Tl3CoBr6 (space group Cmc21)
functional: r2SCAN+U+rVV10
states at Fermi level with spin-orbit coupling: 0.62 per eV per atom

Sr3Zn2In2Ge4 (space group P-3m1)
functional: r²SCAN
permittivity at 633 nm (ε1): 12
permittivity at 633 nm (ε2): 25